First-principles data

Rh₄InSe₈ (F4̄3m, #216), I-on-Se substitution (I_Se) (3-fold site), I doping level: 3.12% / DFT-PBEsol / mean density of states in a window of roughly ±0.4 eV centred on EF: 0.521 states/eV per atom
Nb₅W (Cmmm, #65), neutral Nb-site vacancy (V_Nb) (next to 12 Nb and 2 W), 24 atoms per supercell / r²SCAN+D3(BJ)-ATM / mean density of states in a window of roughly ±0.4 eV centred on EF: 1.131 states/eV per atom
Cs₂LiFeCl₆(1 1 0) surface (Fm3̄m, #225), 10.6 Å thick film / DFT-HSE06 (remark: not the ground state) / CBM depth below vacuum: 5.2 eV
EuI₂(0 0 1) surface (Pnma, #62), 8.2 Å thick film / DFT-HSE06 / CBM depth below vacuum: 2.9 eV
CoPt₂(0 0 1) surface (Cmcm, #63), 5.7 Å thick film / DFT-r2SCAN / WF: 5.3 eV
MgZn₂SSe₂ (I4̄m2, #119) / DFT-HSE06 / a-axis length: 4.014 Å / unit-cell parameter c: 17.16 Å / crystal density: 4.144 g/cc / average distance from each atom to its closest neighbor: 2.439 Å / closest atom–atom distance: 2.384 Å
LaSc3O6 (R3), Zr substituting for La, 1 in 4 / DFT-r2SCAN / a-axis length: 5.518 Å / unit-cell parameter c: 14.26 Å / mean dopant–neighbour distance over the 3 closest atoms: 2.142 Å / relative variation of the volume per atom: -1.323 %
KFeAgF6 (C2), (100) surface, 5.9 Å film / HSE12 / ionization energy: 9.4 eV
VMo₂CrN₄ (P3m1, #156), neutral vanadium-site vacancy (v_V), 32 atoms per supercell / DFT-PBEsol / average outward relaxation of the first-neighbor shell around the defect: 0.077 Å / maximum atomic displacement in the host lattice: 0.200 Å
Rh₃NiAl₆ (P3m1, #156) / DFT-PBEsol / bulk modulus B0: 154 GPa
In2AlAs3 (P63mc), (10-10) surface, 7.3 Å film / DFT-r2SCAN / CBM depth below vacuum: 3.9 eV
Pd3Pt3Ge8 (P2/m) / DFT-r2SCAN (remark: doubtful: it includes the strain energy of another functional's geometry) / enthalpy of mixing ΔH_mix from the R3̄m end members Pt₃Ge₄ and Pd₃Ge₄: -3.004 meV atom⁻¹
SnGeTe3 (P-31m) / BEEF-vdW (remark: without LO-TO splitting) / maximum zone-center phonon frequency (no LO-TO splitting): 250 cm^-1
Ni4AgAl5 (P4/mmm), neutral Ni-on-Ag antisite, 40-atom cell / HSE12s / mean density of states in a window of roughly ±0.4 eV centred on EF: 0.252 states/eV per atom
Ru₆Al₅P (C2/m, #12), Zn-on-Al substitution (Zn_Al) (site 2 of 3), 1 of 10 replaced / PET-OMat-S (machine-learned potential) / substitution energy E_sub: 1.6 eV
MgCu₂ (P6₃/mmc, #194) / rev-vdW-DF2 / mean density of states in a window of roughly ±0.4 eV centred on EF: 0.366 states/eV per atom
NbAu₂ (P6/mmm, #191), Ti-on-Au substitution (Ti_Au), 1 of 18 replaced / DFT-r2SCAN / a-axis length: 4.660 Å / unit-cell parameter c: 2.750 Å / mean dopant–neighbour distance over the 11 closest atoms: 2.871 Å / relative variation of the volume per atom: 0.174 %
K₅LiSbAs (R3m, #160) / BEEF-vdW / Hill shear modulus: 4.81 GPa / Hill-averaged Young's modulus: 12.90 GPa / highest Γ-point phonon frequency of the simulation cell: 452.5 cm^-1 / Poisson's ratio νH in the Hill approximation: 0.341
MnP-type WP (Pnma), Cd substituting for W, 1 in 16 / DFT-PBEsol / mean density of states in a window of roughly ±0.4 eV centred on EF: 0.465 states/eV per atom
VMo(1 1 0) surface (Fd3̄m, #227), 17.2 Å thick film / DFT-HSE06 / WF: 4.8 eV
ZrTaC, (110)-oriented film, roughly 9 angstroms thick, using the ordered phase's crystallographic axes, outermost carbon atoms replaced by silicon / DFT-PBEsol / mean density of states in a window of roughly ±0.2 eV centred on EF: 0.835 states/eV per atom
PuGe₃(1 1 1) surface (Pm3̄m, #221), 4.8 Å thick film / PBEsol+D3(BJ) (remark: not the ground state; doubtful: it includes the strain energy of another functional's geometry) / surface energy σ: 1.8 J m⁻²
BaPdGeSi₂(1 0 0) surface (I4mm, #107), 8.8 Å thick film / optPBE-vdW / WF: 3.8 eV
orthorhombic ZnSiN₂, Au-on-Si substitution (Au_Si), 1 of 8 replaced / M05 / theoretical gap between the highest occupied and lowest unoccupied levels: 2.381 eV / M_tot per cell: 3 μ_B / maximum spin magnetic moment on a single atom: 0.916 μ_B